a free-standing (101) film of 8 cation layers cut from polar orthorhombic (Pca21) HfO2, polar axis c, with 1 × (OH⁻ added on the positive face and H⁺ added on the negative face) per 36 Å² cell
functional: r²SCAN on r²SCAN+rVV10 geometries
remark: not checked against measurements; the bare film is only metastable
H$_2$O adsorption energy per pair of charges placed on the faces, relative to the clean slab (negative if exothermic): -3.466 eV